First-principles data

Compound & Space group & System & Method & Remark & Result \\
\hline
Pd$_2$PtIn$_3$ & P-3m1 & - & r2SCAN & - & lattice parameter a 4.613 Å; c-axis lattice parameter 5.723 Å; density 11.85 g/cm3; mean NN distance 2.795 Å \\
BaIn$_2$Te$_4$ & P4/nbm & - & PBEsol & - & Debye characteristic temperature from elastic data 150.2 K \\
Pb$_3$CdSTe$_3$ & R3m & - & r2SCAN & - & electron effective mass 0.22 m_0 \\
Ac$_4$Se$_3$SCl$_4$ & P-43m & - & LAK & doubtful: it includes the strain energy of another functional's geometry & enthalpy of formation -2.6 eV/atom \\
AlGa2SbO7 & Cm & - & PBEsol & - & electron effective mass 0.33 m_0 \\
PdNiGa$_2$ & P4/mmm & - & vdW-DF-cx & doubtful: it includes the strain energy of another functional's geometry & enthalpy of formation -0.5 eV/atom \\
KIF2 & P63/mmc & +3% biaxial strain in the (10-10) plane & HSEsol & - & calculated band gap 2.8 eV \\
Y$_2$ScGaN$_4$ & R3m & - & PBEsol & without LO-TO splitting & maximum zone-center phonon frequency (no LO-TO splitting) 606 cm^-1 \\
MgHgS$_2$ & R-3m & - & PBEsol & - & static relative permittivity 9 \\
Pb$_2$SrHf$_2$O$_7$ & I4/mmm & - & r2SCAN & - & hole eff. mass (directional harmonic avg.) 1.196 m_0 \\
NaRbTa$_2$S$_4$ & P-3m1 & - & PBEsol & - & electron effective mass 0.84 m_0 \\
Cd$_2$Sn$_2$AsSb$_3$ & C2 & +1.5% uniaxial strain along [100] & SCAN & - & calculated band gap 0.0 eV \\
Sr$_3$Ti$_2$ZrO$_9$ & P-3m1 & +2.4% biaxial strain in the (0001) plane, other dimensions held & evGW@r2SCAN & - & calculated lowest direct band-gap energy E$_{dir}$ 4.789 eV \\
SrCaIr$_4$Ge$_4$ & Cmmm & +0.5% biaxial strain in the (001) plane & optB88-vdW & - & volume 19 Å^3/atom \\
TaZrC$_2$ & Pmmn & - & PBEsol & - & enthalpy of formation -0.8 eV/atom \\
Hf$_4$C$_2$SbTe & P-6m2 & - & rev-vdW-DF2 & - & DOS within ~0.2 eV of E$_F$ 0.337 states/eV per atom \\
Sc$_3$NiAl$_5$ & P-62m & - & HSE06 & - & K$_0$ 98 GPa \\
K$_2$ThSnS$_4$ & P2/m & - & r2SCAN+SOC & - & enthalpy of formation -1.6 eV/atom \\
TiNb$_2$WP$_4$ & Pmm2 & - & r2SCAN & doubtful & bulk resistivity at room temperature 47 uOhm cm \\
SnGe$_7$Si$_4$ & P1 & +1.6% biaxial strain in the (001) plane, other dimensions held & PBEsol & - & E$_{strain}$ 6.382 meV per atom; average in-plane normal stress (+ tensile, − compressive) 2.666 GPa \\
Ba$_2$IrO$_6$ & Fm-3m & - & PBEsol & - & volume 15 Å^3/atom \\
HfZr2S3Se3 & P3m1 & - & r2SCAN+D3(BJ) & - & hole eff. mass (directional harmonic avg.) 0.327 m_0 \\
CsBrF$_2$ & C2/m & - & PET-MAD-S 1.6 (machine-learned potential) & - & volume 31 Å^3/atom \\
L12 TiIr$_3$ & - & +2% biaxial strain in the (001) plane, other dimensions held & HSE06 & without LO-TO splitting & maximum zone-center phonon frequency (no LO-TO splitting) 183 cm^-1 \\